Calculated properties

With LAK on r²SCAN geometries, we obtain for a Ga atom (bonded to 5 O; 3.36 Å from the defect) at interstitial H (charge -1; as H on metal; nearest metals Ga at 1.5 Å, Zn at 2.5 Å, In at 2.6 Å, Zn at 2.9 Å and In at 3.3 Å) in amorphous InGaZnO4 quenched at 270 K/ps (remark: such values missed their lab check; a learned potential made the glass; usually not the lowest form at this charge) a nuclear quadrupole coupling constant C_Q of ⁷¹Ga of 11.6 MHz.